Relaxed structures from a DFT study of Y on W's site at the 1/2⟨111⟩ 71° mixed dislocation in W (Im-3m)

They can include metastable forms and reference structures, such as a clean host or a free molecule. Learned potentials proposed many of the starting structures, and made any amorphous part.

The defect in the dipole's cell (W608Y), relaxed in PBEsol with the first 426 atoms held:
609
Lattice="37.532 0 -0.4553 1.2473 31.2353 0.4388 0 0 8.1959" pbc="T T T"
W 36.922 8.81 -0.157
W 33.022 10.916 -0.154
W 36.726 13.341 -0.213
W 25.342 1.913 -0.13
W 33.29 2.059 -0.055
W 29.279 4.149 -0.1
W 21.42 4.219 -0.142
W 37.208 4.397 -0.07
W 25.363 6.362 -0.116
W 33.159 6.452 -0.11
W 17.566 6.561 -0.118
W 29.231 8.595 -0.12
W 21.526 8.669 -0.101
W 25.385 10.83 -0.106
W 17.797 11.057 -0.054
W 29.192 13.066 -0.135
W 21.614 13.177 -0.065
W 37.399 0.061 0.01
W 13.908 8.953 -0.039
W 6.756 9.249 0.12
W 10.371 11.446 0.058
W 2.994 11.273 0.212
W 26.29 24.372 0.174
W 22.369 26.709 0.159
W 22.564 31.059 0.244
W 3.523 6.744 0.343
W 26.559 28.706 0.284
W 30.724 26.583 0.443
W 30.574 30.956 0.372
W 3.838 2.419 0.469
W 34.691 28.949 0.456
W 7.907 4.784 0.565
W 35.304 20.107 0.642
W 34.958 24.601 0.555
W 20.04 2.066 0.737
W 11.978 2.424 0.666
W 35.546 11.012 0.735
W 35.432 15.554 0.689
W 31.661 17.626 0.715
W 31.445 22.164 0.694
W 27.98 1.911 0.811
W 24.043 4.155 0.781
W 31.907 4.207 0.823
W 16.131 4.413 0.751
W 27.957 6.356 0.797
W 20.171 6.474 0.792
W 35.771 6.537 0.798
W 12.288 6.76 0.789
W 24.091 8.611 0.802
W 31.803 8.641 0.783
W 16.423 8.842 0.838
W 27.934 10.818 0.79
W 20.313 10.959 0.836
W 24.13 13.098 0.822
W 31.718 13.124 0.751
W 27.919 15.289 0.785
W 24.166 17.601 0.849
W 27.91 19.725 0.782
W 35.968 2.169 0.872
W 12.826 11.303 0.92
W 20.399 15.504 0.876
W 24.369 22.143 0.865
W 9.076 9.259 1.008
W 1.271 26.945 0.972
W 5.451 11.428 1.072
W 1.678 13.475 1.123
W 1.591 18.018 1.079
W 25.101 26.576 1.12
W 21.138 28.942 1.104
W 1.912 8.925 1.174
W 25.244 30.956 1.188
W 2.36 4.516 1.311
W 6.277 6.861 1.318
W 29.261 28.708 1.277
W 33.258 31.059 1.315
W 2.561 0.18 1.399
W 6.558 2.53 1.437
W 29.542 24.377 1.395
W 33.459 26.722 1.402
W 37.383 29.07 1.386
W 37.806 20.226 1.523
W 33.908 22.313 1.539
W 37.581 24.701 1.46
W 14.682 2.297 1.61
W 10.719 4.663 1.593
W 34.229 13.221 1.635
W 37.92 15.684 1.569
W 34.142 17.763 1.59
W 30.37 19.81 1.641
W 22.698 1.971 1.667
W 30.627 1.967 1.747
W 26.66 4.128 1.707
W 18.784 4.309 1.671
W 34.549 4.293 1.742
W 22.768 6.404 1.702
W 30.556 6.389 1.712
W 14.949 6.658 1.708
W 26.66 8.584 1.707
W 18.968 8.748 1.732
W 34.368 8.715 1.682
W 30.483 10.849 1.685
W 22.843 10.88 1.731
W 26.659 13.057 1.709
W 30.436 15.331 1.663
W 26.661 17.521 1.716
W 26.745 21.979 1.705
W 11.452 9.096 1.848
W 15.3 11.17 1.795
W 19.111 13.28 1.779
W 22.894 15.396 1.759
W 22.994 19.936 1.793
W 7.911 11.514 1.931
W 23.532 24.479 1.924
W 4.376 9.074 2.019
W 4.16 13.613 1.998
W 23.842 28.814 2.048
W 19.877 31.177 2.043
W 0.517 11.131 2.072
W 27.912 26.455 2.149
W 27.909 30.916 2.146
W 0.861 6.637 2.158
W 31.981 28.82 2.245
W 35.952 31.177 2.249
W 1.129 2.289 2.257
W 5.096 4.655 2.27
W 36.144 26.841 2.329
W 9.261 2.533 2.429
W 36.43 22.428 2.415
W 32.297 24.494 2.371
W 17.369 2.176 2.541
W 9.531 6.867 2.54
W 36.726 13.341 2.519
W 32.94 15.429 2.542
W 36.627 17.897 2.471
W 32.826 19.965 2.501
W 25.342 1.913 2.602
W 29.279 4.149 2.632
W 21.42 4.219 2.59
W 13.451 4.529 2.555
W 25.363 6.362 2.616
W 33.159 6.452 2.622
W 17.566 6.561 2.614
W 29.231 8.595 2.612
W 21.526 8.669 2.631
W 36.922 8.81 2.575
W 25.385 10.83 2.626
W 33.022 10.916 2.578
W 29.192 13.066 2.597
W 25.4 15.314 2.639
W 29.167 17.53 2.582
W 29.065 21.989 2.593
W 37.399 0.061 2.742
W 33.29 2.059 2.677
W 37.208 4.397 2.662
W 13.908 8.953 2.693
W 17.797 11.057 2.678
W 21.614 13.177 2.667
W 21.683 17.723 2.705
W 25.449 19.793 2.655
W 10.371 11.446 2.79
W 2.529 29.18 2.769
W 6.756 9.249 2.852
W 2.994 11.273 2.944
W 2.88 15.809 2.904
W 26.289 24.372 2.905
W 22.369 26.709 2.891
W 26.559 28.706 3.016
W 22.564 31.059 2.976
W 3.523 6.744 3.075
W 30.574 30.956 3.104
W 3.838 2.419 3.201
W 30.724 26.583 3.175
W 34.69 28.949 3.188
W 7.907 4.784 3.297
W 34.958 24.601 3.287
W 11.978 2.424 3.398
W 35.432 15.554 3.421
W 31.661 17.626 3.447
W 35.304 20.107 3.374
W 31.445 22.164 3.426
W 27.98 1.911 3.543
W 20.04 2.066 3.469
W 24.043 4.155 3.513
W 16.131 4.413 3.483
W 27.957 6.356 3.529
W 20.171 6.474 3.524
W 35.771 6.537 3.53
W 12.288 6.76 3.521
W 24.091 8.611 3.534
W 31.803 8.641 3.515
W 27.934 10.818 3.522
W 35.546 11.012 3.467
W 31.718 13.124 3.483
W 27.919 15.289 3.517
W 27.909 19.725 3.514
W 35.968 2.169 3.604
W 31.907 4.207 3.555
W 16.423 8.842 3.57
W 20.313 10.959 3.568
W 24.13 13.098 3.554
W 20.399 15.504 3.608
W 24.166 17.601 3.581
W 24.369 22.143 3.597
W 9.076 9.259 3.741
W 12.826 11.303 3.652
W 1.271 26.945 3.704
W 5.451 11.428 3.804
W 1.591 18.018 3.811
W 21.138 28.942 3.835
W 1.912 8.925 3.906
W 1.678 13.475 3.855
W 25.101 26.576 3.852
W 25.244 30.956 3.92
W 2.36 4.516 4.043
W 6.277 6.861 4.05
W 29.261 28.708 4.009
W 33.258 31.059 4.047
W 2.561 0.18 4.131
W 29.542 24.378 4.127
W 33.459 26.722 4.134
W 37.383 29.07 4.118
W 6.558 2.53 4.169
W 37.581 24.701 4.192
W 14.682 2.297 4.342
W 10.719 4.663 4.325
W 37.92 15.684 4.301
W 34.142 17.763 4.322
W 37.806 20.226 4.255
W 33.908 22.313 4.271
W 22.698 1.971 4.399
W 26.66 4.128 4.439
W 18.784 4.309 4.403
W 22.768 6.404 4.434
W 30.556 6.389 4.444
W 14.949 6.658 4.44
W 26.66 8.584 4.439
W 34.368 8.715 4.414
W 30.483 10.849 4.417
W 26.659 13.057 4.441
W 34.229 13.221 4.367
W 30.436 15.331 4.395
W 26.661 17.521 4.448
W 30.37 19.81 4.373
W 26.745 21.979 4.436
W 30.627 1.967 4.479
W 34.549 4.293 4.474
W 18.968 8.748 4.464
W 22.843 10.88 4.463
W 15.3 11.17 4.526
W 19.111 13.28 4.511
W 22.894 15.396 4.491
W 22.995 19.936 4.525
W 11.452 9.096 4.58
W 7.911 11.514 4.663
W 4.16 13.613 4.73
W 23.532 24.479 4.656
W 4.376 9.074 4.751
W 0.517 11.131 4.804
W 23.842 28.814 4.78
W 19.877 31.177 4.775
W 0.861 6.637 4.89
W 27.912 26.455 4.881
W 27.908 30.916 4.878
W 1.129 2.289 4.989
W 5.096 4.655 5.002
W 31.981 28.82 4.977
W 35.952 31.177 4.981
W 36.43 22.428 5.147
W 32.297 24.494 5.102
W 36.144 26.841 5.061
W 9.261 2.533 5.161
W 36.627 17.897 5.203
W 32.826 19.965 5.233
W 25.342 1.913 5.334
W 17.369 2.176 5.273
W 21.42 4.219 5.322
W 13.451 4.529 5.287
W 25.363 6.362 5.348
W 17.566 6.561 5.346
W 9.53 6.866 5.272
W 29.231 8.595 5.344
W 36.922 8.81 5.307
W 33.022 10.916 5.31
W 29.192 13.066 5.329
W 36.726 13.341 5.251
W 32.94 15.429 5.274
W 29.167 17.53 5.314
W 29.065 21.989 5.325
W 33.29 2.059 5.409
W 29.279 4.149 5.364
W 37.207 4.397 5.394
W 33.159 6.452 5.354
W 21.526 8.669 5.363
W 13.908 8.953 5.425
W 25.385 10.83 5.358
W 17.797 11.057 5.41
W 21.614 13.177 5.399
W 25.4 15.314 5.371
W 21.683 17.723 5.437
W 25.449 19.793 5.387
W 37.399 0.061 5.474
W 10.371 11.446 5.522
W 2.529 29.18 5.501
W 6.756 9.249 5.584
W 2.88 15.809 5.636
W 26.29 24.372 5.637
W 22.369 26.709 5.623
W 2.994 11.273 5.676
W 26.559 28.706 5.748
W 22.564 31.059 5.708
W 3.523 6.744 5.807
W 30.574 30.956 5.836
W 3.838 2.419 5.933
W 30.724 26.583 5.907
W 34.69 28.949 5.92
W 7.907 4.784 6.029
W 34.958 24.601 6.019
W 11.978 2.424 6.13
W 35.304 20.107 6.106
W 20.04 2.066 6.201
W 24.043 4.155 6.245
W 16.131 4.413 6.215
W 31.803 8.641 6.246
W 35.546 11.012 6.199
W 31.718 13.124 6.215
W 27.919 15.289 6.249
W 35.432 15.554 6.153
W 31.661 17.626 6.179
W 27.909 19.725 6.246
W 31.445 22.164 6.158
W 27.98 1.911 6.275
W 35.968 2.169 6.336
W 31.907 4.207 6.287
W 27.957 6.356 6.261
W 20.171 6.474 6.256
W 35.771 6.537 6.262
W 12.288 6.76 6.253
W 24.091 8.611 6.266
W 16.423 8.842 6.302
W 27.934 10.818 6.254
W 20.313 10.959 6.3
W 24.13 13.098 6.286
W 20.399 15.504 6.34
W 24.166 17.601 6.313
W 24.369 22.143 6.329
W 12.826 11.303 6.384
W 1.271 26.945 6.436
W 9.076 9.26 6.472
W 5.451 11.428 6.536
W 1.591 18.018 6.543
W 1.912 8.925 6.638
W 1.678 13.475 6.587
W 25.101 26.576 6.584
W 21.138 28.942 6.567
W 29.261 28.708 6.741
W 25.244 30.956 6.652
W 2.36 4.516 6.775
W 6.277 6.861 6.782
W 33.258 31.059 6.779
W 2.561 0.18 6.863
W 6.558 2.53 6.901
W 29.542 24.377 6.859
W 37.581 24.701 6.924
W 33.459 26.722 6.866
W 37.383 29.07 6.85
W 37.92 15.684 7.033
W 37.806 20.226 6.987
W 33.908 22.313 7.003
W 22.698 1.971 7.132
W 14.682 2.297 7.074
W 18.784 4.309 7.135
W 10.719 4.663 7.057
W 34.368 8.715 7.146
W 30.483 10.849 7.149
W 34.229 13.221 7.099
W 30.436 15.331 7.127
W 34.142 17.763 7.054
W 30.37 19.81 7.105
W 30.627 1.967 7.211
W 26.66 4.128 7.171
W 34.549 4.293 7.206
W 22.768 6.404 7.166
W 30.556 6.389 7.176
W 14.949 6.658 7.172
W 26.66 8.584 7.171
W 18.968 8.748 7.196
W 22.843 10.88 7.195
W 26.659 13.057 7.173
W 19.111 13.28 7.243
W 22.894 15.396 7.223
W 26.661 17.521 7.18
W 26.745 21.979 7.169
W 11.452 9.096 7.312
W 15.3 11.17 7.259
W 22.995 19.936 7.257
W 7.911 11.514 7.395
W 23.532 24.479 7.388
W 4.376 9.074 7.483
W 0.517 11.131 7.536
W 4.16 13.613 7.462
W 23.842 28.814 7.512
W 19.877 31.177 7.507
W 0.861 6.637 7.622
W 27.912 26.455 7.613
W 27.909 30.916 7.61
W 1.129 2.289 7.721
W 5.096 4.655 7.734
W 31.981 28.82 7.709
W 35.952 31.177 7.713
W 32.297 24.494 7.835
W 36.144 26.841 7.793
W 9.261 2.532 7.893
W 36.627 17.897 7.935
W 36.43 22.428 7.879
W 17.369 2.176 8.005
W 13.451 4.529 8.019
W 9.531 6.866 8.004
W 32.94 15.429 8.006
W 29.167 17.53 8.046
W 32.826 19.965 7.965
W 25.4 15.314 8.103
W 25.449 19.793 8.119
W 29.065 21.989 8.057
W 21.683 17.723 8.169
W 2.529 29.18 8.234
W 2.88 15.809 8.368
W 6.652 13.706 0.131
W 7.91 0.326 0.568
W 15.944 0.064 0.672
W 16.62 13.391 0.892
W 16.713 17.954 0.936
W 20.524 20.068 0.918
W 9.159 13.714 0.996
W 12.928 15.835 0.956
W 9.161 18.178 1.001
W 12.988 20.336 0.995
W 5.332 20.389 1.031
W 1.45 22.523 1.033
W 16.857 22.491 0.977
W 9.136 22.656 1.023
W 20.875 24.581 1.005
W 5.257 24.852 1.005
W 13.065 24.858 1.029
W 17.042 26.935 1.045
W 9.157 27.115 1.004
W 5.19 29.275 0.967
W 13.125 29.275 1.049
W 5.383 15.906 1.051
W 10.575 0.285 1.526
W 15.424 15.729 1.839
W 19.203 17.845 1.822
W 11.654 13.636 1.864
W 7.898 15.943 1.928
W 11.695 18.123 1.896
W 15.518 20.267 1.881
W 7.872 20.416 1.931
W 19.406 22.396 1.875
W 4.011 22.597 1.933
W 15.663 24.776 1.929
W 7.846 24.888 1.922
W 3.911 27.033 1.892
W 11.78 27.101 1.939
W 7.835 29.336 1.903
W 4.101 18.113 1.964
W 11.729 22.631 1.974
W 19.692 26.827 1.963
W 15.785 29.179 1.979
W 5.244 0.284 2.341
W 13.257 0.184 2.47
W 14.137 13.511 2.74
W 17.912 15.617 2.723
W 10.417 15.918 2.803
W 14.211 18.051 2.783
W 6.626 18.168 2.847
W 18.03 20.182 2.764
W 10.427 20.393 2.821
W 21.915 22.286 2.752
W 6.578 22.644 2.84
W 14.313 22.569 2.814
W 18.261 24.677 2.828
W 2.657 24.788 2.824
W 10.446 24.895 2.832
W 6.537 27.097 2.812
W 10.475 29.332 2.842
W 6.653 13.707 2.863
W 2.795 20.321 2.869
W 14.407 27.03 2.862
W 18.456 29.065 2.905
W 7.91 0.327 3.3
W 15.945 0.064 3.404
W 16.621 13.391 3.624
W 9.159 13.713 3.729
W 12.929 15.837 3.69
W 16.712 17.954 3.669
W 9.158 18.172 3.731
W 20.524 20.068 3.651
W 12.986 20.342 3.713
W 16.863 22.49 3.708
W 9.142 22.655 3.74
W 20.876 24.582 3.738
W 5.258 24.851 3.738
W 13.062 24.852 3.745
W 9.153 27.121 3.735
W 5.189 29.275 3.7
W 5.382 15.905 3.784
W 5.332 20.39 3.764
W 1.45 22.523 3.765
W 17.041 26.935 3.778
W 13.125 29.274 3.782
W 10.576 0.285 4.258
W 11.655 13.635 4.595
W 15.424 15.728 4.57
W 19.202 17.845 4.553
W 11.688 18.123 4.617
W 15.522 20.273 4.602
W 19.404 22.396 4.606
W 11.731 22.629 4.582
W 15.666 24.769 4.649
W 7.849 24.895 4.643
W 3.91 27.033 4.623
W 7.836 29.334 4.634
W 7.899 15.945 4.66
W 4.101 18.113 4.695
W 7.876 20.409 4.652
W 4.01 22.597 4.664
W 19.691 26.827 4.694
W 11.773 27.101 4.66
W 15.786 29.181 4.71
W 5.244 0.284 5.074
W 13.257 0.183 5.202
W 14.137 13.512 5.473
W 17.912 15.618 5.455
W 10.418 15.917 5.537
W 14.208 18.059 5.514
W 18.03 20.18 5.498
W 10.426 20.388 5.538
W 21.915 22.286 5.484
W 14.318 22.568 5.531
W 10.442 24.901 5.548
W 6.535 27.096 5.545
W 6.653 13.707 5.596
W 6.625 18.168 5.58
W 2.796 20.322 5.601
W 6.585 22.645 5.571
W 18.262 24.679 5.562
W 2.657 24.787 5.557
W 14.404 27.025 5.592
W 18.455 29.065 5.638
W 10.476 29.333 5.575
W 7.91 0.326 6.032
W 15.946 0.065 6.136
W 16.621 13.39 6.356
W 12.927 15.838 6.419
W 16.712 17.956 6.399
W 20.524 20.068 6.383
W 13.003 20.305 6.426
W 16.868 22.49 6.438
W 5.191 29.275 6.432
W 9.159 13.715 6.461
W 5.383 15.905 6.515
W 9.156 18.168 6.462
W 5.334 20.389 6.495
W 1.449 22.523 6.497
W 9.099 22.655 6.452
W 20.875 24.581 6.469
W 5.259 24.852 6.468
W 13.087 24.889 6.457
W 17.041 26.933 6.508
W 9.15 27.125 6.464
W 13.123 29.273 6.513
W 10.575 0.286 6.99
W 11.655 13.635 7.328
W 15.422 15.732 7.301
W 19.203 17.845 7.285
W 15.518 20.271 7.34
W 19.402 22.396 7.34
W 7.9 15.947 7.394
W 4.101 18.113 7.427
W 11.691 18.124 7.355
W 7.876 20.413 7.389
W 4.014 22.598 7.395
Y 11.73 22.634 7.376
W 15.664 24.772 7.386
W 7.848 24.891 7.381
W 19.692 26.827 7.427
W 3.91 27.033 7.355
W 11.777 27.099 7.398
W 15.783 29.177 7.441
W 7.837 29.331 7.368
W 5.243 0.285 7.805
W 13.257 0.183 7.934
W 14.138 13.512 8.204
W 17.912 15.617 8.187
W 14.213 18.046 8.249
W 18.028 20.18 8.23
W 21.916 22.286 8.216
W 10.419 15.919 8.269
W 6.626 18.17 8.312
W 2.796 20.322 8.333
W 10.41 20.356 8.305
W 6.573 22.643 8.306
W 14.356 22.566 8.298
W 18.26 24.679 8.294
W 2.658 24.787 8.288
W 10.422 24.933 8.315
W 14.41 27.033 8.328
W 6.536 27.094 8.277
W 10.477 29.331 8.307
W 18.454 29.065 8.369
